{"formula": "an As vacancy near the interface of HfO2 on In-terminated InAs(001)", "case": "8.1 Å into the InAs from interface 1, the upper cation-terminated (001) face of InAs against HfO2, at a site bonded to 4 In", "xc": "TASK", "remark": "one site in one model; a metastable level in HSE06; the same calculation in HSE06 missed its lab check", "defect transition level (+3/+2) above EV of InAs [eV]": 0.06, "defect transition level (0/-1) above EV of InAs [eV]": 0.36}